Calculated properties

Formula  System  Method  Remark  Spin-orbit correction to the optical effective mass m*_opt in a rigid-band model of the pristine host at equal electron density [%]
F-substituted rutile GeO₂ (P42/mnm) ([F] = 2.2×10²¹ cm⁻³, 3.12% of O sites)  periodic array of neutral dopants, at the undoped r2SCAN lattice  DFT (r2SCAN)  the same calculation in HSE06 missed its lab check  0.0